DFT-LDA run on CuInP2S6-type monolayer of CuSbP2S6, in a form with the mobile ion in the middle plane, moved towards the other metal, on the polar form's lattice (remark: not checked against measurements) finished: total energy minus that of the polar form = 121.55 meV per 10-atom cell
GGA-PBEsol run on CuInP2S6-type monolayer of CuInP2Se6, at +1% biaxial strain, in a form with the mobile ion in the middle plane, moved towards the other metal, on the polar form's lattice (remark: not checked against measurements) finished: total energy minus that of the polar form = 60.36 meV per 10-atom cell